PdPt$_{2}$I$_{6}$ in No. 2, no spin by r²SCAN+rVV10 => formation energy -0.16 eV/atom
Mg$_{2}$NiIrO$_{6}$ in No. 2 by r²SCAN+U => formation energy -1.77 eV/atom
Rb$_{3}$Pd$_{2}$Sc$_{3}$Se$_{10}$ in No. 8 by r²SCAN+rVV10 => formation energy -1.31 eV/atom
AuVS$_{2}$ in No. 194 by GGA-PBE => formation energy -0.73 eV/atom